DFT results

We ran GGA-PBEsol on VSi5C6 in P3m1, no. 156 (spins alternating (10-10) planes) and found that its calculated band gap E_g is 0.00 eV. When manganese nickel oxide (MnNiO2) in C2/m, no. 12 is calculated with GGA-PBE, the calculated band gap E_g is 0.48 eV. When ordered Ge0.5Si0.5O2 in P21, no. 4 (+1.5% biaxial strain in the (001) plane, other dimensions held) is calculated with HSE06@PBE, the calculated band gap E_g is 5.85 eV. We ran HSE on Pb2Se2VO8Cl in P21, no. 4 and found that its calculated band gap E_g is 2.41 eV. When Pb2Se2VO8Cl (monoclinic) is measured, the band gap is 2.41 eV. When ordered Mg0.5Zn0.5SnO3 in R3, no. 146 (+1.5% biaxial strain in the (0001) plane, other dimensions held) is calculated with PBE0@PBE, the calculated band gap E_g is 4.30 eV. We ran GW (G0W0@PBE) on magnesium mercury zinc telluride (MgHgZnTe3) in P3m1, no. 156 and found that its calculated band gap E_g is 0.84 eV. When ZrTiN2O in Cc (-2% biaxial strain in the (001) plane) is calculated with r²SCAN, the calculated band gap E_g is 2.00 eV. We ran r²SCAN on Cs3PBr6 in Fm-3m, no. 225 and found that its calculated band gap E_g is 2.82 eV.